cubic CaF$_{6}$He$_{2}$Ti (Fm-3m, #225); DD-RSH-CAM; calculated electronic band gap: 12.03 eV